First-principles data

Crystal & Space group & Functional & Plasma energy ħω_p [eV] & Square root of the mean-square Fermi velocity [×10⁵ m/s] & Product of resistivity and mean free path [×10⁻¹⁶ Ω m²] & min. plasma freq. [eV] & Maximum Drude plasma frequency [eV] & ρ × λ (best axis) [×10⁻¹⁶ Ω m²] \\
\hline
V3Te4 & C2/m & r²SCAN & 1.71 & 2.09 & 39.9 & 1.38 & 2.01 & 26.9 \\